AlNi₄W (space group F-43m, #216) was studied in RPA@PBEsol (remark: doubtful: it includes the strain energy of another functional's geometry), where its formation energy equals -0.02 eV per atom.
Rh₂Cr₂C (space group R-3m, #166) was studied in DFT (r2SCAN), where its formation energy equals 0.00 eV per atom.
Within PET-OMAD-S (machine-learned potential), Sb₂Ga₂Se₃Te₃ (space group P2/m, #10) (remark: doubtful: it includes the strain energy of another functional's geometry) is found to have a formation energy of -0.20 eV per atom.
Within vdW-DF3-opt2, Rb3VTe4 (space group I-43m) is found to have a formation energy of -0.71 eV per atom.
Within DFT (PBEsol), Sn₅Au₆ (space group C2/c, #15) is found to have a formation energy of -0.14 eV per atom.
RbLiPtF6 (space group P-31c) was studied in DFT (r2SCAN), where its formation energy equals -2.34 eV per atom.
NaSnPO5 (space group C2/c) was studied in SevenNet-0+D3(BJ) (machine-learned potential), where its formation energy equals -2.14 eV per atom.
Within DFT (PBEsol), KInI3 (space group R3) is found to have a formation energy of -1.05 eV per atom.
Within DFT (PBEsol), SnPb₂SSe₂ (space group Imm2, #44) is found to have a formation energy of -0.51 eV per atom.
Within DFT (r2SCAN), GaNi₄Zr₂Sb (space group P-3m1, #164) is found to have a formation energy of -0.60 eV per atom.
CsCdSbP2 (space group C2/m) was studied in DFT (PBEsol), where its formation energy equals -0.15 eV per atom.
Within PET-OMat-S (machine-learned potential), In₃Sc₂Ce (space group P4/mmm, #123) is found to have a formation energy of -0.42 eV per atom.
Within DFT (r2SCAN), MoNb₂TaC₄ (space group P1, #1) (P1 order) is found to have a formation energy of -0.53 eV per atom.
Within vdW-DF, In₇P₂As₂Sb₃ (space group R3m, #160) (remark: doubtful: it includes the strain energy of another functional's geometry) is found to have a formation energy of -0.12 eV per atom.
Within DFT (r2SCAN), C10H10AuN2Se8 (space group P-1) (remark: doubtful: it includes the strain energy of another functional's geometry) is found to have a formation energy of 0.09 eV per atom.
As measured, ZnS (phase not stated) has a formation enthalpy of -206 kJ/mol (298 K). Within DFT (PBEsol), NaCl-type zinc(II) sulfide is found to have a formation energy of -0.54 eV per atom.
Mg2Ni2Al (space group Immm) was studied in MACE-MPA-0 (machine-learned potential), where its formation energy equals -0.32 eV per atom.
Within DFT (PBEsol), Ga₅FeOs₄ (space group P4/mmm, #123) is found to have a formation energy of 0.04 eV per atom.
SnSSe (space group Pbcm, #57) was studied in PBEsol+D3(BJ), where its formation energy equals -0.29 eV per atom.
LiPbSeF (space group P4/nmm, #129) was studied in WC, where its formation energy equals -1.43 eV per atom.
Within WC, Cs2AgRhF6 (space group Fm-3m) is found to have a formation energy of -2.23 eV per atom.
Within DFT (r2SCAN), Zn₅SrSe₆ (space group C2/m, #12) is found to have a formation energy of -0.81 eV per atom.
Within BLYP, BaBi2 (space group Fd-3m) is found to have a formation energy of -0.50 eV per atom.
Al₇Ti (space group Fm-3m, #225) was studied in DFT (LDA), where its formation energy equals -0.16 eV per atom.
Within DFT (PBEsol), Mo3Cr2 (space group P4/mmm) is found to have a formation energy of 0.07 eV per atom.
Zn₃Cu₂Ni₃ (space group Immm, #71) was studied in DFT (r2SCAN), where its formation energy equals -0.16 eV per atom.
Within DFT (PBEsol), Ga₄Y₃GdO₁₂ (space group Pm, #6) is found to have a formation energy of -2.80 eV per atom.
In₄P₂AsSb (space group Pmm2, #25) was studied in DFT (LDA), where its formation energy equals -0.15 eV per atom.
Within PET-OMat-S (machine-learned potential), AlZnMg₂ (space group P4mm, #99) is found to have a formation energy of 0.00 eV per atom.
Within PBEsol+D3, BiIn₂As (space group P-4m2, #115) is found to have a formation energy of -0.03 eV per atom.
AlGa₃N₂As₂ (space group Pm, #6) was studied in PET-OMat-S (machine-learned potential), where its formation energy equals -0.30 eV per atom.
Within DFT (LDA), WTa₂ZrC₄ (space group C2/m, #12) (remark: doubtful: it includes the strain energy of another functional's geometry) is found to have a formation energy of -0.58 eV per atom.